First-principles data

SiH2(CH3)2 + SiH2 → CH3SiH(CH3)SiH3 (insertion, gas phase) | ωB97X-D3(BJ) | Hirshfeld charge on the less positive Si at the reaction site in the product: 0.18 e | Hirshfeld charge on the more positive Si at the reaction site in the product: 0.26 e